Formula & Space group & System & Theory & Remark & Result \\
\hline
Bi4As2Se3 & P-3m1 & - & r2SCAN+D4 & - & m$_{e}$* 0.11 m_0 \\
monoclinic SnH$_{2}$F$_{2}$ & C2/c & - & rev-vdW-DF2 & - & hole effective mass (harmonic mean over directions) 1.890 m_0 \\
orthorhombic GeZrF$_{6}$ & Cmme & - & HSE06 hybrid DFT & - & calculated VBM–CBM gap 6.01 eV \\
orthorhombic Co$_{5}$Ta$_{3}$ & Cmmm & - & DFT (PBEsol) & - & near-Fermi-level density of states (DOS, window half-width ≈ 0.2 eV) 0.930 states/eV per atom \\
tetragonal Ge$_{7}$Si & P$\bar{4}$m2 & +1% uniaxial strain along [100] & HSE03 & - & calculated smallest valence-to-conduction band gap at the same k-point 0.873 eV \\
orthorhombic stannous bromide (SnBr$_{2}$) & Pnma & -3% uniaxial strain along [001] & rev-vdW-DF2 & - & mean atomic volume 30.8 Å³/atom \\
TiRhCu4 & F-43m & - & SevenNet-l3i5 (machine-learned potential) & - & G$_{Hill}$ 61.77 GPa; Young's modulus E in the Hill approximation 167.5 GPa; elastic tensor component C$_{11}$ 278.1 GPa; elastic tensor component C$_{12}$ 151.0 GPa; elastic tensor component C$_{44}$ 60.63 GPa; isotropic Poisson ratio (VRH) 0.356 \\
Zr2NbSb & P4/mmm & - & PET-OMat-S (machine-learned potential) & without LO-TO splitting & highest Γ-point phonon frequency 196 cm⁻¹ \\
monoclinic C$_{4}$HN$_{5}$ & P2$_{1}$/c & +0.8% biaxial strain in the (010) plane & r2SCAN+D3(BJ) & - & m$_{e}$* 2.61 m_0 \\
CoAgCuAl5 & P3m1 & - & r2SCAN meta-GGA & - & volumetric mass density 5.127 g/cm³; mean nearest-neighbour (NN) spacing 2.417 Å; unit-cell parameter a 4.184 Å; length of lattice vector c 7.802 Å; avg. NN distance at the Co site (11 neighbors) 2.579 Å \\
LaAlSe2 & Cm & at 6 GPa & HSE06 hybrid DFT & - & mean atomic volume 22.7 Å³/atom \\
hexagonal AlGaS$_{2}$ & P$\bar{6}$m2 & - & PET-OMAD-S+D3(BJ) (machine-learned potential) & without LO-TO splitting & highest Γ-point phonon frequency 502 cm⁻¹ \\
tetragonal VMo$_{2}$Si$_{2}$ & P4/mbm & +1.2% biaxial strain in the (001) plane & DFT (PBEsol) & - & near-Fermi-level density of states (DOS, window half-width ≈ 0.2 eV) 0.851 states/eV per atom; E(ε) − E(0) 3.753 meV per atom; mean in-plane stress σ$_{∥}$ (positive = tensile) 3.720 GPa \\
hexagonal Eu$_{2}$Zn$_{2}$GeSn & P$\bar{6}$m2 & - & r2SCAN meta-GGA & doubtful: it relaxed to a cell whose proportions differ from the given one's by over 8% & elastic tensor component C$_{13}$ 32.26 GPa; elastic tensor component C$_{33}$ 49.08 GPa; elastic tensor component C$_{44}$ 38.20 GPa; maximum local spin moment 6.896 μB; isotropic Poisson ratio (VRH) 0.208; polycrystalline longitudinal sound velocity 3.692 km s⁻¹ \\
trigonal Ca$_{2}$TeF$_{2}$ & P$\bar{3}$m1 & - & DFT-LDA & - & lowest zone-centre optic mode frequency (negative when imaginary) 132.2 cm⁻¹ \\
B19 AuTi martensite & - & at 7.5 GPa & OFR2 & doubtful & magnetic moment 0.49 μB per atom \\